First-principles data

rev-vdW-DF2 run on TaMoN2 (Pmm2), Pmm2 ordering, 33% unlike pairs (remark: doubtful: it includes the strain energy of another functional's geometry) finished: formation energy from the elements = -1.00 eV atom⁻¹
LDA run on NbMoN2 (Pmma) finished: density of states within about 0.2 eV of the Fermi energy = 0.449 states/eV per atom
r²SCAN run on RuCu3Al8 (C222), +3.6% biaxial strain parallel to (010) finished: density of states within about 0.4 eV of the Fermi energy = 0.373 states/eV per atom, ⟨σ_∥⟩ (tension positive) = 4.658 GPa
PBEsol run on Au2CoSn (P4/mmm) finished: density of states within about 0.2 eV of the Fermi energy = 1.260 states/eV per atom, average Fermi velocity = 2.574 10⁵ m/s, spin polarization near the Fermi level = -71.22 %, highest spin magnetic moment among all atomic sites = 1.589 μ_B
TASK run on LuScCu2O2Se2 (P4mm) finished: calculated band gap E_g = 1.89 eV
PBEsol run on Mg4S2SeTe (P3m1), +2% biaxial strain parallel to (0001) finished: cell volume per atom = 26.2 Å³/atom
r²SCAN+SOC run on Pr2Ru2Al2C (C2/m) finished: density of states within about 0.2 eV of the Fermi energy = 0.797 states/eV per atom, highest spin magnetic moment among all atomic sites = 1.928 μ_B, max. abs. orbital moment on a single atom = 0.442 μ_B
HISS run on La2Pt8NiPd (P63/mmc) finished: density of states within about 0.4 eV of the Fermi energy = 0.522 states/eV per atom
LDA run on Mo6SnGe (P4/mmm) finished: density of states within about 0.2 eV of the Fermi energy = 1.013 states/eV per atom
r²SCAN run on Sr2ZrPt3Sb4 (P-4m2), +2.4% biaxial strain parallel to (001) finished: strain along the (001) plane normal = -2.804 %
MVS run on ZrTi2N3 (I4/mmm) finished: density of states within about 0.2 eV of the Fermi energy = 0.377 states/eV per atom
RPA@r²SCAN run on P (Im-3m) finished: total energy with respect to the R-3m structure = 753.1 meV atom⁻¹
CHGNet 0.3.0+D3(BJ) (machine-learned potential) run on ZnCdSe4 (P2_1/c) finished: cell volume per atom = 22.2 Å³/atom
GW (G₀W₀@r²SCAN) run on Zn5SeTe4 (Cm) finished: calculated minimum vertical band gap = 2.339 eV
r²SCAN run on VMoSi (Pnma), at the lattice parameters of HfMoSi finished: avg. NN distance r_NN = 2.578 angstrom, average nearest-neighbor distance at the 9-coordinate V site = 2.857 angstrom
HSE06 run on ZrTa3Pt2Ge4 (P1) finished: calculated band gap E_g = 0.00 eV
PBEsol run on CeNiPb (P6_3/mmc) finished: cell volume per atom = 21.8 Å³/atom
r²SCAN run on ScNbO4 (P-4m2), at the lattice parameters of YNbO4 finished: avg. NN distance r_NN = 2.028 angstrom, average nearest-neighbor distance at the 4-coordinate Sc site = 2.075 angstrom
r²SCAN run on Ti5In4Ga (P4/mmm), -3% uniaxial strain parallel to [110] finished: average transverse strain = 1.050 %
PBEsol run on MgInSnPb (P4mm) finished: formation energy from the elements = -0.06 eV atom⁻¹
r²SCAN run on CuAg3Hg2Si2S8 (P1), at 1 GPa finished: directionally averaged hole effective mass (harmonic mean) = 0.684 mₑ
r²SCAN+D3(BJ) run on C4H12Br4CuN2 (C2/c), at 12 GPa finished: highest spin magnetic moment among all atomic sites = 0.465 μ_B
HSEsol run on Ir2Si (I4/mmm), at the lattice parameters of Pt2Si finished: calculated band gap E_g = 0.00 eV
r²SCAN-L run on TaMoCo (I4mm) finished: magnetization M = 0.67 μ_B/atom